Simulation summary

Q: What does DFT-PBEsol give for the (100) surface of BaZn2AlGe in I4mm (11.1 Å film)?
A: The density of states within about 0.2 eV of the Fermi level is 0.354 states/eV per atom.

Q: What does r²SCAN+SOC give for ZnRuCa in No. 12?
A: The density of states within about 0.4 eV of the Fermi level is 0.577 states/eV per atom.

Q: What does DFT (r2SCAN) give for a neutral Rb vacancy (16-fold site) in Rb2NiAs2 in Cmcm (30-atom cell)?
A: The theoretical widest gap near the Fermi level is 0.550 eV and the theoretical gap between filled and empty levels is 0.153 eV.

Task: estimate the N12 result for a Li substitutional in bcc molybdenum (substituted fraction x = 1/32) (remark: doubtful).
Answer: density of states within about 0.4 eV of the Fermi level 0.620 states/eV per atom

Q: What does DFT-PBEsol give for a Mn atom occupying a Ga lattice site (3-fold site) in iron trigallide in No. 136 (substituted fraction x = 1/24)?
A: The net spin moment of the cell is 4 μB and the largest spin moment on one atom is 3.520 μB.

Task: estimate the DFT-PBEsol result for a (100) slab of CdRb2F2Cl2 (slab thickness of about 9 Å, indexed in the ordered cell, Cd atoms nearest the surface replaced with Cu).
Answer: ionization energy 5.34 eV

Task: estimate the rVV10 result for a 2D sheet of Pt3Ta2S2Se8 in No. 12 (thickness 1 layer).
Answer: work function 5.34 eV

Q: What does DFT (r2SCAN) give for a (100) slab of GaPtS in No. 4 (film 11.0 angstroms in thickness)?
A: The mean distance to the nearest neighbour is 2.351 Å, the distance between the film's outermost nuclei is 9.343 Å and the shortest distance between two atoms is 2.246 Å.

Q: What does DFT (r2SCAN) give for neutral C on the N site (next to 6 Ti) in Cr2Ti2CN3 in No. 166 (32-atom simulation cell)?
A: The mean outward shift of the defect site's first shell of neighbours is -0.009 Å and the largest shift of a host atom is 0.029 Å.

Q: What does DFT (LDA) give for a Sr atom occupying a Ca lattice site (next to 3 Ir and 10 Sn) in Sn4IrRuCa2 in No. 38 (substituted fraction x = 1/8)?
A: The density of states within about 0.4 eV of the Fermi level is 0.485 states/eV per atom.

Task: estimate the hybrid DFT (HSE06) result for Be2GeSiAs2P2 in P1.
Answer: theoretical band gap 1.38 eV

Q: What does DD-RSH-CAM give for Ga3Se2S in P3m1?
A: The theoretical widest gap near the Fermi level is 2.296 eV and the theoretical gap between filled and empty levels is 2.296 eV.